Computed values

r2SCAN ΔSCF gives a Ga atom (with a share of the trapped electrons; neighbours O at 1.88, 1.97 and 2.03 Å; nearest metal Ga at 2.52 Å; 1.51 Å from the defect) at an O vacancy with one H 2.2 Å away (charge -1; as H on metal; the missing O was bonded to 3 Ga; the metals nearest to the vacant site are Ga at 1.5 Å, Ga at 1.6 Å, Ga at 2.2 Å, In at 3.2 Å and Ga at 3.4 Å) in amorphous In-Ga oxide (In:Ga = 1:5) (remark: not checked against measurements; a learned potential made the glass; metals trap two of the electrons, and in HSE06 such forms are almost never as stable as charge +1; without the cell's charged background, about 0.2 eV higher per unit of positive charge) a core-level Ga 2p binding-energy shift (relative to its element's mean in the defect-free film) of -0.37 eV. r2SCAN ΔSCF gives a Ga atom (with a share of the trapped electrons; neighbours O at 1.89, 1.89 and 1.93 Å; nearest metal Ga at 2.54 Å; 4.1 Å from the defect) at interstitial H (charge -1; as a hydroxyl; nearest metals Ga at 2.4 Å, Ga at 2.5 Å, Ga at 2.7 Å, Ga at 2.7 Å and Ga at 2.8 Å) in Ga2O3 in the amorphous phase (remark: not checked against measurements; a learned potential made the glass; metals trap two of the electrons; without the cell's charged background, about 0.2 eV higher per unit of positive charge) a core-level Ga 2p binding-energy shift (relative to its element's mean in the defect-free film) of -1.01 eV. HSE06 ΔSCF on r2SCAN geometries predicts that the metal atom (of those within 4 Å) whose 1s level changes most at interstitial H (charge +1) in InGaZnO4 (amorphous, quench rate = 3 K/ps) (remark: not checked against measurements; a learned potential made the glass; without the cell's charged background, about 0.2 eV higher per unit of positive charge; some sites include a lasting rearrangement of the glass) has a core-level Ga 2p binding-energy shift (relative to its element's mean in the defect-free film, mean over 8 sites where that is Ga) of 0.04 eV, a core-level Ga 2p binding-energy shift (relative to its element's mean in the defect-free film, lowest of 8 sites where that is Ga) of -0.58 eV, a core-level Ga 2p binding-energy shift (relative to its element's mean in the defect-free film, highest of 8 sites where that is Ga) of 0.53 eV, a core-level In 3d binding-energy shift (relative to its element's mean in the defect-free film, mean over 18 sites where that is In) of 0.20 eV, a core-level In 3d binding-energy shift (relative to its element's mean in the defect-free film, lowest of 18 sites where that is In) of -0.19 eV and a core-level In 3d binding-energy shift (relative to its element's mean in the defect-free film, highest of 18 sites where that is In) of 0.69 eV. HSE06 ΔSCF on r2SCAN geometries gives a Ga atom (with a share of the trapped electrons; neighbours O at 1.89, 1.91 and 1.94 Å; nearest metal Ga at 2.72 Å; 1.71 Å from the defect) at an O vacancy (charge 0; the missing O was bonded to 2 Ga and 1 Zn; nearest metals Ga at 1.5 Å, Ga at 1.7 Å, Zn at 2.6 Å, Zn at 3.2 Å and Ga at 3.6 Å) in amorphous gallium zinc oxide with an atomic Ga:Zn ratio of 2:1 (remark: not checked against measurements; a learned potential made the glass) a core-level Ga 2p binding-energy shift (relative to its element's mean in the defect-free film) of -0.04 eV.